Computed values

With HSE06 on r2SCAN geometries, we obtain for an In atom (bonded to 6 O; 2.63 Å from the defect) at interstitial H (charge +1; as a hydroxyl; nearest metals In at 2.4 Å, In at 2.6 Å, Ga at 2.9 Å, Ga at 3.0 Å and Zn at 3.2 Å) in low-density a-InGaZnO4 (ρ = 5.24 g/cm³) (remark: such values missed their lab check, which had only other elements; a learned potential made the glass) a C_Q(¹¹⁵In) of -260 MHz.